According to DD-PBE0, YCuOSe (P4/nmm) (P = 5 GPa) has a calculated minimum direct band gap of 2.560 eV. Experimentally, YCuOSe (P4/nmm) at ambient pressure has an optical gap of 2.58 eV (polycrystal, bulk sample).